First-principles data

According to r2SCAN+rVV10, the reaction O-H* + O-InMe2* → (O)2InMe* + CH4 (later ligand exchange; following O-H* + InMe3 → O-InMe2* + CH4; the grafted In is bonded to one O and one OH of the surface) on (1̄11) surface of monoclinic HfO₂, hydroxylated with 2.3 terminal and 2.3 bridging OH per nm² (calculated in a cell of 1.31 square nanometers) (remark: charges from the smooth valence density) has an AIM charge of the reacting O atom in the transition structure of -1.24 e, an AIM charge of the reacting H atom in the transition structure of 0.43 e, an AIM charge of the reacting In atom in the transition structure of 1.55 e and an AIM charge of the reacting C atom in the transition structure of -0.39 e.
At the HSE06-D3(BJ)//r2SCAN+rVV10 level, the etch step (*O)SiF3 + HCl(g) + H2O(g) → *OH + H2O(g) + SiClF3(g) (HCl breaking the last Si-O back bond, with H2O as the proton's relay; once the site has reacted with 2 HF) on OH-terminated SiO₂(101) (α-cristobalite, single silanols, 4.9 OH nm⁻²) (computational cell spanning 1.63 nm² in the surface plane) (remark: r2SCAN+rVV10 missed its lab check on barriers; a higher saddle may lie on the way; the saddle covers only a later part of the step; the saddle may be that of another motion) shows a ΔE_TS vs. isolated reactants of 0.03 eV.